Simulation summary

Q: What does DFT-LDA give for a two-dimensional NbOCl2 monolayer with the NbOI2-type lattice (at -2% strain along the metal-oxygen chain axis with the other axis held, in a form with no polar shift, on the polar form's lattice) (remark: not checked against measurements; it has no polar well)?
A: The ΔE relative to the polar phase is 0.0 meV per 8-atom cell.

Q: What does r²SCAN give for single-layer NbOI2-type NbOClI in which Cl and I occupy alternate bridge sites and each short metal pair straddles a bridging Cl (in a form with the cell's two metals shifted opposite ways, on its own relaxed lattice) (remark: not checked against measurements)?
A: The ΔE relative to the polar phase is 4.14 meV per 8-atom cell.

Q: What does r²SCAN give for an NbOI2-type monolayer of TaOBrI (Br and I on alternate bridges, with the metals paired across Br) (in a form with the metals paired across the other halogen, from a polar start, on its own relaxed lattice) (remark: not checked against measurements; it has no polar well)?
A: The ΔE relative to the polar phase is 20.92 meV per 8-atom cell.

Task: estimate the r2SCAN+rVV10 result for an NbOI2-type monolayer of TiOI2 (second-lowest form kept from a search in a 1×2 cell, on the polar form's lattice, space group Pmm2) (remark: not checked against measurements; only roughly relaxed, and may have returned to the polar or another known form).
Answer: ΔE relative to the polar phase 2 meV per 8-atom cell, magnitude of the electrostatic potential drop across it 0.00 V and vertical centre-to-centre distance between the highest and lowest atoms 3.99 Å

Task: estimate the HSE06 on r2SCAN+rVV10 geometries result for ML NbOI2 (NbOI2 structure) (at +4% biaxial strain, in a form with no polar shift, on the polar form's lattice) (remark: not checked against measurements).
Answer: ΔE relative to the polar phase 479.86 meV per 8-atom cell